Computed values

Crystal & Space group & Case & Theory & Remark & Result \\
\hline
ferroelectric TaLiO$_{3}$ & R3c, No. 161 & tantalum-site aluminum & hybrid DFT (HSE06) & this charge state isn't settled & shortest Al–O separation, defect charge +1 1.77 Å; Al displacement from the ideal lattice site, charge state +1 0.51 Å; shortest Al–O separation, defect charge -2 1.89 Å; Al displacement from the ideal lattice site, charge state -2 0.02 Å \\
tetragonal HfO$_{2}$ & - & hafnium-site aluminum & DD-RSH-CAM & - & shortest Al–O separation, defect charge +1 1.80 Å; Al displacement from the ideal lattice site, charge state +1 0.58 Å; shortest Al–O separation, defect charge -1 1.82 Å; Al displacement from the ideal lattice site, charge state -1 0.00 Å \\
α-TeO$_{2}$ & - & tellurium-site aluminum & hybrid DFT (HSE06) & this charge state isn't settled & shortest Al–O separation, defect charge -1 1.73 Å; Al displacement from the ideal lattice site, charge state -1 0.48 Å; shortest Al–O separation, defect charge -3 1.76 Å; Al displacement from the ideal lattice site, charge state -3 0.31 Å \\
rhombohedral TiBaO$_{3}$ & - & barium-site aluminum & hybrid DFT (HSE06) & this charge state isn't settled & shortest Al–O separation, defect charge +1 1.82 Å; Al displacement from the ideal lattice site, charge state +1 1.41 Å; shortest Al–O separation, defect charge 0 1.81 Å; Al displacement from the ideal lattice site, charge state 0 1.40 Å \\
sinoite (Si$_{2}$ON$_{2}$) & - & aluminum interstitial & hybrid DFT (HSE06) & the guest may have taken a host atom's site & shortest Al–O separation, defect charge 0 1.72 Å; shortest Al–O separation, defect charge -1 1.73 Å \\
α-quartz GeO$_{2}$ & - & germanium-site aluminum & DD-RSH-CAM & - & shortest Al–O separation, defect charge +3 1.67 Å; Al displacement from the ideal lattice site, charge state +3 2.10 Å; shortest Al–O separation, defect charge 0 1.68 Å; Al displacement from the ideal lattice site, charge state 0 0.21 Å; shortest Al–O separation, defect charge -1 1.72 Å; Al displacement from the ideal lattice site, charge state -1 0.03 Å \\
ZrO$_{2}$ & Pca2$_{1}$, No. 29 & aluminum interstitial & hybrid DFT (HSE06) & - & shortest Al–O separation, defect charge +3 1.83 Å; shortest Al–O separation, defect charge +1 1.79 Å; shortest Al–O separation, defect charge 0 1.81 Å; shortest Al–O separation, defect charge -1 1.83 Å \\
bixbyite In$_{2}$O$_{3}$ & - & indium-site aluminum, lattice site of multiplicity 8 and Wyckoff letter a, bonded to 6 O, bond lengths averaging 2.18 Å & DFT (r2SCAN) & - & shortest Al–O separation, defect charge +2 1.84 Å; Al displacement from the ideal lattice site, charge state +2 0.22 Å; shortest Al–O separation, defect charge +1 1.92 Å; Al displacement from the ideal lattice site, charge state +1 0.09 Å; shortest Al–O separation, defect charge 0 1.98 Å; Al displacement from the ideal lattice site, charge state 0 0.00 Å \\
anatase TiO$_{2}$ & I4$_{1}$/amd, No. 141 & aluminum interstitial & DD-RSH-CAM & this charge state isn't settled & shortest Al–O separation, defect charge +3 1.80 Å; shortest Al–O separation, defect charge +2 1.80 Å \\
wurtzite ZnO & - & aluminum interstitial & DFT (r2SCAN) & - & shortest Al–O separation, defect charge +3 1.75 Å \\
B-Ta$_{2}$O$_{5}$ & - & aluminum interstitial & DFT (r2SCAN) & - & shortest Al–O separation, defect charge +3 1.83 Å; shortest Al–O separation, defect charge +2 1.83 Å \\
ceria (CeO$_{2}$) & Fm$\bar{3}$m, No. 225 & cerium-site aluminum & hybrid DFT (HSE06) & - & shortest Al–O separation, defect charge -1 1.81 Å; Al displacement from the ideal lattice site, charge state -1 0.83 Å \\